First-principles data

tetragonal AlMgCaPN4(2 1 1) (I-4, #82) by r²SCAN → surface energy γ 2.05 J/m²
monoclinic Au3Ba10I17(1 0 0) (P21/m, #11) by r²SCAN+rVV10 (remark: perhaps lowered by a distortion) → surface energy γ 0.36 J/m²